gas-phase reaction MoF5 + NH3 → MoF4(NH2) + HF by r2SCAN-D4//PBE0-D3(BJ) (remark: not checked against measurements; the reactants first form a complex; the barrier from the reactants' complex may be much higher) -> apparent enthalpy barrier of the single step at 298 K, relative to infinitely separated reactants -8.3 kJ mol⁻¹
gaseous ZrCl2I, name: dichloroiodozirconium by B2GP-PLYP-D3(BJ)//ωB97X-D3(BJ) (remark: not checked against measurements; a ground state's spin is unsure; probably a little low, as the bonds to iodine come out too short) -> anion vertical detachment energy 1.67 eV
a-Si$_{3}$N$_{4}$ surface at coverages of 4.3 nm⁻² for NH$_{2}$ and 4.3 nm⁻² for NH, C atom (in C9H10O2Ru; bonded to H, 2 C and Ru; one of 5 alike) of reacted RuCpEt(CO)2 (inserted into a surface Si-N bond), θ = 0.86 nm⁻² by r2SCAN ΔSCF on r2SCAN+rVV10 geometries (remark: not checked against measurements; one small patch, and a learned potential made the glass; the surface is metastable, as it has a lower form; other products may be lower) -> core-level C 1s binding-energy shift (relative to C bonded to H, 2 C and Ru in gaseous RuCpEt(CO)2) -2.26 eV, initial-state part of the C 1s shift (relative to C bonded to H, 2 C and Ru in gaseous RuCpEt(CO)2) -1.35 eV, final-state (screening) part of the C 1s shift (relative to C bonded to H, 2 C and Ru in gaseous RuCpEt(CO)2) -0.91 eV
amorphous WO$_{3}$ with 4.1 × 10¹⁴ OH/cm² (model of W native oxide), HfCl4 adsorbed on a full inhibitor layer of (dimethylamino)trimethylsilane (bound by SiMe3(NMe2) + H* → SiC3H9* + C2H7N; 2.7 per nm²), less one molecule per cell,, cell footprint 1.46 nm² by HSE06-D3(BJ)//r2SCAN+rVV10 (remark: not checked against measurements; one patch of a glass that a learned potential made) -> molecular E$_{ads}$, negative for exothermic adsorption -1.28 eV
isolated Sc⁰–Fe⁰ atom pair, lowest-energy electronic solution found by scalar-relativistic r2SCAN -> excitation energy from the lowest to the next electron configuration found at 0.25 Å 0.16 eV, excitation energy from the lowest to the next electron configuration found at 0.3 Å 0.90 eV, excitation energy from the lowest to the next electron configuration found at 0.35 Å 0.25 eV, excitation energy from the lowest to the next electron configuration found at 0.4 Å 0.37 eV, excitation energy from the lowest to the next electron configuration found at 0.5 Å 0.29 eV, excitation energy from the lowest to the next electron configuration found at 1.5 Å 0.33 eV
Y-doped β-Ga$_{2}$O$_{3}$ (C2/m, 4.17% of Ga sites substituted, 1.6×10²¹ cm⁻³), periodically repeated neutral dopants, site with 6 O neighbors and point symmetry m, r2SCAN lattice constants of the pristine host, no SOC by DFT-r2SCAN (remark: not checked against measurements) -> ratio of doped to pristine conduction band velocity where E$_{F}$ would lie with one electron per dopant, corrected for the array's zone folding 1, spectral weight of the unfolded conduction band at the level corresponding to one electron per dopant 94 %, proportion of conduction-band wavefunction weight on Y sites at E$_{F}$ assuming one electron per dopant 0.8 %, host CB weight on the substitution site before doping (at E$_{F}$ for one electron per dopant) 2.0 %
isolated Ti⁰–Xe⁰ atom pair, lowest-energy electronic solution found, vs. two non-interacting atoms by scalar-relativistic Hartree-Fock (remark: not checked against measurements) -> interaction energy at a separation of 1.2 Å 91.76 eV, interaction energy at a separation of 1.3 Å 65.44 eV, interaction energy at a separation of 1.4 Å 46.84 eV, interaction energy at a separation of 1.5 Å 34.06 eV, interaction energy at a separation of 1.6 Å 25.00 eV, interaction energy at a separation of 1.8 Å 13.47 eV
organosilicate glass (SiCOH) with one methyl group to each Si (modelled as Si22C22O33H66), reaction Si-CH3 + HF → Si-F + CH4 of one molecule with one Si-CH3 bond, at one 1.84 Å bond picked as typical, with the attacked Si bonded to 3 O and 1 C, and the leaving C to 3 H and 1 Si at angles of 109°, 111° and 113° to the bond, in the product by r2SCAN+rVV10 (remark: the glass is a bond-switching model) -> partial charge of the attacked silicon from Bader analysis 3.27 e, Bader charge q of the F from the incoming molecule -0.85 e
wurtzite ZnO (#186), hydrogen interstitial, defect charge +1, concentration 1e20 cm⁻³, carrier-phonon scattering not included by PBEsol (partly with r2SCAN force constants) + T-matrix and Boltzmann transport (remark: the same calculation in r2SCAN missed its lab check on dopants that give free carriers; the defect's scattering is probably a little low; rough, as an atom is too loosely held to be harmonic) -> average defect scattering rate of 1.5 THz phonons from the force-constant difference alone 120 ns⁻¹, average defect scattering rate of 2 THz phonons from the force-constant difference alone 75 ns⁻¹, average defect scattering rate of 3 THz phonons from the force-constant difference alone 54 ns⁻¹, average defect scattering rate of 4 THz phonons from the force-constant difference alone 48 ns⁻¹
Pca2₁ ZrO$_{2}$ with 6.25% Ge on the cation sites, +2% biaxially strained (111) film, disorder represented by a single Zr$_{30}$Ge$_{2}$O$_{64}$ SQS, concerted polarization flip, polar and spacer layers exchanging roles by DFT (LDA) (remark: not checked against measurements; the polar phase is strongly distorted) -> energy barrier for polarization reversal 8.1 meV per formula unit, total energy change on polarization reversal with the dopant configuration frozen 0.0 meV per formula unit, spontaneous polarization P$_{s}$ (half the switched charge along c) 40.4 μC cm⁻²
amorphous mixed oxide of indium, gallium and zinc in the atomic proportions 2:1:2, In atom (with a share of the trapped electrons; neighbours O at 2.19, 2.29, 2.36 and 2.45 Å; nearest metal Zn at 2.55 Å; 2.69 Å from the defect) at interstitial H (charge -1; as a hydroxyl; nearest metals Zn at 2.5 Å, In at 2.7 Å, Ga at 2.7 Å, Ga at 2.9 Å and Ga at 3.0 Å) by DFT-r2SCAN (remark: not checked against measurements; a learned potential made the glass; it may ionize in a larger cell; metals trap two of the electrons, and in HSE06 such forms are almost never as stable as charge +1; includes a lasting rearrangement of the glass; without the cell's charged background, about 0.2 eV higher per unit of positive charge; with the core hole its sign may differ) -> initial-state ΔBE(In 1s) vs. the In mean in the defect-free film 0.10 eV, initial-state contribution to the In 1s binding energy shift, referenced to the same atom with no defect present -0.23 eV
In4AsP3 (P-43m), Sb on P's site, an ordered alloy by DFT-HSE06 -> single stable charge state of the dopant 0.00 e
gas-phase reaction GeH3Br → GeH2 + HBr by CCSD(T)//PBE0-D3(BJ) (remark: not checked against measurements) -> ΔH(298 K) of reaction 218.5 kJ mol⁻¹
amorphous mixed oxide of indium, gallium and zinc in the atomic proportions 4:2:3, O atom (bonded to 3 In and 1 Ga; 3.19 Å from the defect) at an O vacancy (charge 0; the missing O was bonded to 2 In and 1 Ga; nearest metals Ga at 1.4 Å, In at 1.8 Å, In at 2.3 Å, Zn at 2.7 Å and Zn at 3.4 Å) by DFT-r2SCAN (remark: such values missed their lab check; a learned potential made the glass) -> C_Q (e²qQ/h) of ¹⁷O -2.69 MHz, electric field gradient asymmetry parameter 0.29
pristine molybdenum (110) substrate, Cl atom (in ClSi; bonded to Si; one of 2 alike) of reacted Si2Cl6 (split into 2 × ClSi (on Mo) and 4 × Cl (on Mo)), θ = 0.89 nm⁻² by r2SCAN ΔSCF on r2SCAN+rVV10 geometries (remark: not checked against measurements; other products may be lower) -> Cl 2p3/2 XPS chemical shift referenced to Cl bonded to Si in the free Si$_{2}$Cl$_{6}$ molecule after addition of the adsorbate-free surface's work function -2.83 eV, initial-state contribution to the Cl 2p3/2 core-level shift relative to Cl bonded to Si in gas-phase Si$_{2}$Cl$_{6}$, with the work function of the adsorbate-free surface added -0.52 eV, core-hole screening part of the Cl 2p3/2 CLS relative to Cl bonded to Si in an isolated Si$_{2}$Cl$_{6}$ molecule, with the pre-adsorption surface work function added to the binding energy -2.31 eV
interstitial H in amorphous Ga-Zn-O with an Ga/Zn atomic ratio of 1/2, N = 156 atoms, sample 4 by HISS + transition-state theory with r2SCAN prefactors (remark: a learned potential made the glass; the activation energy is too high, to judge by measurements) -> E$_{a}$ from an Arrhenius fit of the defect diffusivity over 100–400 °C, charge state +1 1.49 eV, log10 of the diffusion pre-exponential factor D$_{0}$ in cm²/s, charge state +1, 100 to 400 °C -1.3
Si(CF$_{3}$)F$_{2}$(g) dissociating to SiF$_{2}$(g) and CF$_{3}$(g) by B2GP-PLYP-D3(BJ)//ωB97X-D3(BJ) (remark: not checked against measurements) -> 0 K bond dissociation energy 1.40 eV
the reaction TaNF4* → TaF4* + N* on N-terminated ε-TaN(10-11) by harmonic transition-state theory on r2SCAN+rVV10//rev-vdW-DF2 (remark: the same calculation in rev-vdW-DF2 missed its lab check on barriers; the saddle has no imaginary mode on a rigid slab; the barrier may be too low, as DFT didn't follow the whole path) -> log10 of the rate constant of the forward reaction in s⁻¹ at 200 °C -3.0, log10 of the rate constant of the forward reaction in s⁻¹ at 300 °C -0.2, log10 of the rate constant of the forward reaction in s⁻¹ at 400 °C 1.7, base-10 logarithm of the per-site reverse rate constant in s⁻¹ at 300 °C and unit coverages 3.7
amorphous mixed oxide of indium, gallium and zinc in the atomic proportions 3:1:1, hydroxyl's O at interstitial H (charge +1) by r2SCAN with a full core hole (remark: such values missed their lab check; a learned potential made the glass; some sites include a lasting rearrangement of the glass) -> O K-edge XAS center-of-mass shift vs. the same atom with no defect (avg. of 16 sites) 0.97 eV, O K-edge XANES centroid shift vs. the same atom without the defect (min of 16 sites) 0.65 eV, shift of the intensity-weighted mean energy of the oxygen K-edge absorption from the same atom's defect-free value, maximum over 16 sites 1.26 eV, variability (1 SD) of the shift in the intensity-weighted mean energy of the O K-edge absorption across 16 sites 0.18 eV
gaseous Mo(CO)(N2), name: carbonyl(dinitrogen)molybdenum by CCSD(T)//ωB97X-D3(BJ) (remark: a ground state's spin is unsure) -> vertical IE 6.44 eV
zinc-blende InAs (#216), substitutional carbon impurity at the arsenic site, in the q = -1 charge state by DFT-r2SCAN (remark: the host's gap nearly or wholly closes in this functional) -> onsite force constant Φ$_{ii}$ of the carbon atom along any direction 11.8 eV/Å²
4H-SiC, boron-fluorine pair (B$_{\mathrm{C}}$–F$_{\mathrm{i}}$), lowest-energy configuration for each charge state by DD-r2SCAN (remark: not checked against measurements) -> defect relaxation volume in charge state +1 at E$_{F}$ = E$_{VBM}$ 13.5 Å^3, relaxation volume of the defect with charge +1, electron chemical potential at the CBM 13.9 Å^3, strain derivative of the defect formation energy, dE_f/dε, for biaxial tension in the (001) plane, q = +1, E$_{F}$ at the VBM -237 meV/%, dE_f/dε for uniaxial stress ∥ [100] (ε > 0 in tension, q = +1, E$_{F}$ = E$_{VBM}$, min. over orientations) -130 meV/%, upper limit over orientations of the formation energy vs. tensile strain slope, uniaxial stress along [100], charge +1, Fermi energy at the valence band edge -77 meV/%
one W atom on a free-standing 1H-MoTe$_{2}$ sheet with an O impurity on one Te site of the upper surface by RPBE on r2SCAN+rVV10 geometries (remark: not checked against measurements; the top is a crossing of two electronic states; assumes that the spin changes freely) -> E$_{b}$(top→bottom) through the sheet, referenced to the landing site 4.44 eV, crossing barrier from the lower face to the upper face, with the landed adatom as initial state 0.78 eV
one Mo atom on free-standing monolayer 1H-MoSe2 with one Mo vacancy by rev-vdW-DF2 on r2SCAN+rVV10 geometries (remark: not checked against measurements; a trap on the path costs more to leave; leaving the opening costs more) -> permeation barrier across the sheet, referenced to the landing site 0.05 eV
initially bare Ni(110), after adsorbing 11.8 H per nm², removal of one surface atom as Ni(g), 0.68 nm² cell by r2SCAN+rVV10 (remark: not checked against measurements; an upper bound; its electronic state is in doubt) -> removal energy at the easiest site found, with any ligands taken from the surface 5.21 eV
amorphous-phase Al$_{2}$O$_{3}$, θ(F) = 7.2 nm⁻², reaction Al(C2H5)2* + F* + Zn(C2H5)2(g) → Al(C2H5)3* + ZnF(C2H5)(g) at a top Al atom (originally bonded to 2 O and 2 F), simulation cell with a 1.11 nm² cross-section parallel to the surface by r2SCAN+rVV10 (remark: not checked against measurements; a state may be metastable; one patch of a glass that a learned potential made; the surface is metastable, as it has a lower form) -> reaction energy of the ligand's uptake 2.25 eV
gaseous SiH3CH2SiH2Me, name: 1,3-disilabutane by PBE0-D3(BJ)//ωB97X-D3(BJ) -> vertical IE 10.44 eV, ionization energy (adiabatic) 9.44 eV
S-loss channel forming GeS⁻ in DEA to gaseous GeS$_{2}$ by PBE0-D3(BJ)//ωB97X-D3(BJ) (remark: not checked against measurements) -> thermodynamic threshold energy at 0 K 2.08 eV
amorphous In-Ga-Zn oxide (In:Ga:Zn = 2:1:3), Zn atom (neighbours O at 1.87, 2.06 and 2.09 Å; H at 1.61 Å; nearest metal Zn at 2.70 Å; 1.61 Å from the defect) at interstitial H (charge -1; as H on metal; nearest metals Zn at 1.6 Å, Zn at 1.9 Å, Zn at 2.1 Å, Zn at 2.3 Å and Zn at 3.0 Å) by DFT-r2SCAN (remark: such values missed their lab check; a learned potential made the glass; usually not the lowest form at this charge; the sign means little, as η is near 1) -> ⁶⁷Zn quadrupole coupling constant (C_Q) 37.9 MHz, electric field gradient asymmetry parameter 0.87
pristine (111) facet of Au, ordered monolayer of the phosphonic acid C18H39O3P (R-PO(OH)2 → RPO3H* + ½ H2, R = octadecyl) by optB88-vdW on rev-vdW-DF2 geometries (remark: this kind of calculation missed its lab check; without the herringbone reconstruction) -> surface coverage that minimizes the energy per molecule (out of 3.43, 3.92 and 4.58) 4.58 molecules/nm²
sublimation 1/3 Al3(OMe)3Cl6(s) → AlCCl2H3O(g), 4 formula units per primitive cell of the P21/c molecular crystal by PBE0-D4//rev-vdW-DF2 (remark: the same calculation in rev-vdW-DF2 missed its lab check on differences between like compounds) -> static-lattice sublimation energy 204.3 kJ mol⁻¹, Δ$_{sub}$H at 298 K 197.9 kJ mol⁻¹
monoclinic (P21/c) HfO2 with Ti on 6.25% of the cation sites, clamped to the polar phase's (111) plane at +3% biaxial strain, in its own lowest orientation, one quasi-random Hf30Ti2O64 cell by r2SCAN+rVV10 (remark: not checked against measurements) -> average clamped static dielectric constant 20.0, static relative permittivity perpendicular to the film plane, strain held fixed, long axis inclined about 55° and twofold axis about 55° to the normal, the normal within the obtuse monoclinic angle 20.4, one third of the trace of the optical dielectric tensor 4.83, minimum principal value of the static relative permittivity tensor at fixed strain 15.7, intermediate principal component of the static permittivity tensor (clamped) 21.1, largest eigenvalue of the static dielectric tensor at fixed strain 23.2